* SnS with 50% SnSe, doped with 10^17.5 cm⁻³ K, grown at 470 °C with anion share 0.9: VASP (PBEsol with hybrid band edges) log10 of the holes per cm³ 18.89, acceptor level 0.00237 eV, log10 of the compensating charge per cm³ 12.52, supersaturation -0.380 eV
* PaB2P2N7 [Pmn2_1, no. 31]: r²SCAN energy of formation -1.0 eV/atom
* Mo2O5Cl2 [C2/m, no. 12], (001) face: HSE06, with the vacuum from r2SCAN+rVV10 ionisation energy by HSE06 8.93 eV, electron affinity by HSE06 at the most stable face 5.87 eV
* Rh on Ir(111) at 110 °C and 100 Pa with −0.3% applied strain: our DFT code (PBE) (remark: counted from water less hydrogen) energy of adsorbed O 0.70 eV